orthorhombic cesium bifluoride [Pmn2_1, orthorhombic]
functional: r²SCAN
magnetic moment per atom: 0.00 Bohr magnetons per atom

tetragonal KTeOF3 [P4_2/n, tetragonal]
functional: r²SCAN
ΔH_f: -2.30 eV atom⁻¹

Pb5Sb2Te5 [P3m1]
functional: HSE06
calculated band gap E_g: 0.83 eV

HBO2 [Cc]
functional: r²SCAN
ΔH_f: -1.95 eV atom⁻¹
lab value: HBO2 (phase not stated): formation enthalpy -794.25 kJ/mol, or -2.058 eV/atom (298.15 K)

rhombohedral Ca6PbSBr6Cl6 [R-3, rhombohedral], temperature: 300
functional: r²SCAN
r2SCAN-BTE phonon thermal conductivity at 300 K, maximised over all directions: 0.94 W/m-K
300 K lattice thermal conductivity (LTC) in the lowest-κ direction from r2SCAN Boltzmann transport calculations: 0.77 W/m-K
anisotropy factor κ_lat(max)/κ_lat(min) at T = 300 K from the BTE with the r2SCAN meta-GGA: 1.23
average LTC at 300 K excluding isotope scattering, from r2SCAN Boltzmann transport calculations: 0.83 W/m-K
r2SCAN average phonon linewidth-to-frequency ratio at 300 K: 3.4 %
off-diagonal share of κ_lat at 300 K with the r2SCAN meta-GGA: 23 %

monoclinic CsRbNaPO4 [P2_1/m, monoclinic], temperature: 300
functional: r²SCAN
r2SCAN-BTE phonon thermal conductivity at 300 K, maximised over all directions: 0.97 W/m-K
300 K lattice thermal conductivity (LTC) in the lowest-κ direction from r2SCAN Boltzmann transport calculations: 0.80 W/m-K
anisotropy factor κ_lat(max)/κ_lat(min) at T = 300 K from the BTE with the r2SCAN meta-GGA: 1.22
average LTC at 300 K excluding isotope scattering, from r2SCAN Boltzmann transport calculations: 0.91 W/m-K
r2SCAN BTE mode-averaged phonon linewidth normalized by frequency at 300 K: 6.7 %
r2SCAN BTE coherent share of κ_lat at 300 K: 23 %

trigonal MgAlAsTe [P3m1, trigonal]
functional: r²SCAN+rVV10
ΔH_f: -0.63 eV atom⁻¹

tetragonal Ba3Sr2Ge3 [I-42m, tetragonal]
functional: r²SCAN
cell volume per atom: 36.0 Å3/atom

NiPtCuAl [P4/nmm]
functional: r²SCAN
cell volume per atom: 12.6 Å3/atom

rocksalt lithium chloride [Fm-3m, cubic]
functional: time-dependent LDA
energy loss at the strongest EEL peak by time-dependent density functional theory: 22.2 eV

hexagonal BaPtSn [P-6m2, hexagonal], wavelength: 532, thickness: 10
functional: PBEsol, from the optical spectrum
intraband plasma frequency: 4.36 eV

monoclinic Tc2FeP4 [C2/m, monoclinic]
functional: r²SCAN
crystallographic density D_x: 6.57 g/cm3
energy relative to competing phases: 36 meV atom⁻¹
atomization energy per atom: 4.91 eV atom⁻¹
density of states at the Fermi energy: 0.36 per eV per atom